Simulation summary

CH2C(C)CH adsorbed on Ru(0001) precovered with 3.9 CN per nm², 1.02 nm² cell by rev-vdW-DF2 -> closest C(ads)–Ru(surf) contact 1.94 angstrom, longest C-C bond length in the adsorbate 1.49 angstrom, max. C-H bond length (adsorbate) 1.10 angstrom